First-principles data

In-Ga-O in the amorphous phase (In:Ga at. ratio 3:1), O atom (bonded to 3 In; 2.56 Å from the defect) at interstitial H (charge -1; as H on metal; nearest metals In at 1.8 Å, In at 1.9 Å, Ga at 2.8 Å, In at 3.1 Å and In at 3.4 Å) | HSE06 on r2SCAN geometries (remark: such values missed their lab check; a learned potential made the glass; usually not the lowest form at this charge) | electric quadrupole coupling constant C_Q of the O-17 nucleus: 3.40 MHz
Mg-substituted wurtzite ZnS (4.17% cation-site substitution), σ = 0, Zn46Mg2S48 SQS (one configuration), lowest path found for P reversal of 48 f.u., no constraint on the path | r2SCAN+rVV10 (remark: not checked against measurements) | polarisation switching barrier: 84.1 meV per formula unit